MACE-MPA-0 (machine-learned potential) predicts that HfTi₂PdNi₃Sb₄ (Pm) has a cell volume per atom of 18.7 A^3/atom.

PBEsol+D3(BJ)+SOC predicts that C₄Se₆ (P2₁/c) has a calculated minimum direct energy gap of 1.091 eV.

PBEsol gives K2BaIrO4 (I-4m2) (+2% biaxial strain in the (001) plane, other dimensions held) a net magnetic moment μ of 0.00 Bohr magnetons per atom.

PBEsol predicts that BaNiPdP₄ (I4̄m2) (-0.5% [100] uniaxial strain) has a cell volume per atom of 18.2 A^3/atom.

MACE-MPA-0 (machine-learned potential) gives TiSiC₂ (P6₃mc) a cell volume per atom of 11.9 A^3/atom.

r2SCAN gives CaY₂ZrO₆ (R3) (strained +2.25% in shear between [0001] and [112̄0]) a calculated minimum direct energy gap of 5.283 eV.

HSE06 gives CdGa4P4S (R3m) (-0.75% biaxial strain in the (10-10) plane) a calculated band gap of 2.37 eV.

r2SCAN gives AuPd4NiSn2 (Amm2) a calculated band gap of 0.00 eV.